Computed values

rev-vdW-DF2 gives AgPdTe4 [P-3m1] a formation energy of -0.15 eV per atom. r²SCAN predicts that La3GeTe2 [No. 139] has a volume of 33.4 Å³ per atom. r²SCAN+U gives LiMgVO4 [No. 82] a bulk modulus of 50 GPa. PBEsol gives the (100) facet of Nb3Se2S4 [No. 86] a surface energy of 0.44 J/m². r²SCAN+U+rVV10 predicts that CuNi2(PO4)2 [No. 14] has a computed least direct gap of 2.28 eV. derived from HSE06, and from the study of doping limits (r²SCAN+rVV10, against HSE06's band edges) gives In7AlP8 [F-43m] a span between the two doping limits of 2.46 eV. r²SCAN+rVV10 predicts that Ag2TiS3 [No. 143] has a density of 5.09 g/cm³, an energy above competing phases of 39 meV/atom and a cohesive energy of 4.19 eV/atom. r²SCAN+rVV10 predicts that Ba4Nd4Cd4HF [No. 82] (remark: 4f moments left out; the magnetic order is undecided) has a magnetic moment of 0.08 μB per atom. r²SCAN gives Ni8Ag5ZnIn16 [No. 156] a magnetic moment of 0.00 μB per atom. r²SCAN predicts that Lu2Ge2O7 [P41212] has a formation energy of -2.82 eV per atom. r²SCAN+rVV10 gives MoOF4 [No. 79] a shear modulus of 15 GPa and a Young's modulus of 36 GPa. r²SCAN predicts that HgZn2Si3As6 [No. 43] has a formation energy of -0.20 eV per atom.